Simulation summary

According to SevenNet-0 (machine-learned potential), Cr2GaC (R-3m) (remark: without LO-TO splitting) has a highest Γ-point phonon frequency of 554 cm-1.

According to r2SCAN, the (100) surface of BaLaSi2 (Cmcm) (9.1 Å film) has an average nearest-neighbour interatomic distance of 2.804 Å, a vertical distance between the film's topmost and bottommost nuclei of 7.575 Å and a shortest interatomic distance of 2.342 Å.

At the SG4 level, Bi_Hg (next to 1 S and 3 Se) in CdHg3S3Se (R3m) (on 1 of 12 sublattice sites) shows a calculated highest occupied to lowest unoccupied eigenvalue gap of 0.000 eV.

According to r2SCAN+D3(BJ), AgCl4 (C2/m) has a mean atomic volume of 28 Å³/atom.

At the PBEsol level, Pb_Sn in Ba3MnSn2O9 (P-3m1) (on 1 of 4 sublattice sites) shows a net spin magnetic moment per cell of 6 Bohr magnetons and a maximum spin magnetic moment on a single atom of 2.517 Bohr magnetons.

At the PET-MAD-S 1.6 (machine-learned potential) level, Ba2PdGe (R3m) (remark: without LO-TO splitting) shows a highest Γ-point phonon frequency of 160 cm-1.

At the r2SCAN+SOC level, Ga4BP5 (11-20) (R3m) (film 7.4 angstroms in thickness) (remark: doubtful: it includes the strain energy of another functional's geometry) shows a γ_surf of 0.7 J/m^2.

According to r2SCAN+D3(BJ), Ca2PN3 (0 0 1) (Cmce) (film 16.8 angstroms in thickness) has a γ_surf of 1.5 J/m^2.

According to r2SCAN, Nb substituting for Ta in Ta2Pt9Al (P4/mmm) (1 in 4) has a substitutional energy of 0.2 eV.

At the PBEsol level, SrAu2SnSe4 (0 1 0) (I222) (film 15.8 angstroms in thickness) shows an electron affinity χ of 4.3 eV.

According to PBEsol, BaZnIn (0 1 0) (C2/m) (film 10.0 angstroms in thickness) has a work function of 3.1 eV.

According to r2SCAN, In substituting for Sn in A15 Mo3Sn (Pm-3n) (1 in 8) has a density of states N(E) averaged over approximately EF ± 0.4 eV of 0.550 states/eV per atom.

According to r2SCAN, ScTiSi (P4/nmm) has a density of states N(E) averaged over approximately EF ± 0.4 eV of 0.807 states/eV per atom.

According to HSE06, Br_O in gahnite (ZnAl2O4) (on 1 of 16 sublattice sites) has a calculated max. energy gap near EF of 4.376 eV and a calculated highest occupied to lowest unoccupied eigenvalue gap of 0.000 eV.

According to LDA, Li2Ba2SbBi (P-6m2) has a calculated energy band gap of 0.6 eV.

At the PET-OMat-S (machine-learned potential) level, Fe2Ni3Al3 (Amm2) (remark: doubtful: the cell and its end members may not have kept one structure) shows a ΔE_mix vs. Cmmm Fe5Al3 and Cmmm Ni5Al3 of -9.924 meV atom⁻¹.

According to PET-MAD-S 1.6 (machine-learned potential), Mg2Ti4CN (P-3m1) has a ΔHf of -0.8 eV/atom.

At the r2SCAN level, V_Sb^{×} (site 6 of 6) in Ga5AlSb6 (Pm) (simulation box of 24 atoms) shows an average outward displacement of the defect's nearest neighbors of -0.117 Å and a largest displacement of a host atom of 0.603 Å.

According to r2SCAN, BaPtAl2 (0 0 1) (Cmcm) (film 7.3 angstroms in thickness) has an average nearest-neighbour interatomic distance of 2.687 Å, a vertical distance between the film's topmost and bottommost nuclei of 5.932 Å and a shortest interatomic distance of 2.473 Å.

According to HSE06, a neutral Sn vacancy (site 1 of 4) in La3Co2Sn7 (P2/m) (24-atom cell) has a density of states N(E) averaged over approximately EF ± 0.4 eV of 0.458 states/eV per atom.

According to PET-OMat-S (machine-learned potential), Hf2Mo2C3 (C2/m) has a lowest zone-centre optic mode frequency (negative when imaginary) of 134.7 cm-1.

According to PBEsol+DMFT, BaV2F6 (11-20) (P-31m) (film 5.5 angstroms in thickness) (remark: not the ground state) has a highest long-lived on-site d-electron moment in the paramagnetic (PM) phase of 2.959 Bohr magnetons and a largest instantaneous d-shell magnetic moment of 2.994 Bohr magnetons.

According to BLYP, Cu2Pd4AuSn (Amm2) (remark: doubtful: it includes the strain energy of another functional's geometry) has a ΔE_mix vs. P-6m2 Cu6AuSn and P-6m2 Pd6AuSn of -90.45 meV atom⁻¹.

At the SOGGA level, PdNi3 (10-10) (R-3m) (film 5.9 angstroms in thickness) shows a calculated energy band gap of 0.0 eV.